First-principles data

H2 adsorbed on amorphous Si3N4 with 4.3 NH2 and 4.3 NH per nm², carrying the product of Ru(dmbd)(CO)3 → Ru(dmbd)(CO)2* + CO (cell footprint 1.16 nm²) was studied in r2SCAN+rVV10 (remark: not checked against measurements; one patch of a glass that a learned potential made; the slab has a lower form), where its molecular adsorption energy (negative if bound) equals -0.08 eV.
Within HSE06-D3(BJ)//r2SCAN+rVV10, isopropoxodimethylaluminium adsorbed on a full inhibitor layer of (dimethylamino)trimethylsilane (bound by SiMe3(NMe2) + H* → SiC3H9* + C2H7N; 2.8 per nm²) on non-crystalline SiO<sub>2</sub> with 4.1 surface OH groups per square nanometer (cell footprint 1.45 nm²) (remark: not checked against measurements; one patch of a glass that a learned potential made; the slab has a lower form) is found to have a molecular adsorption energy (negative if bound) of -0.70 eV.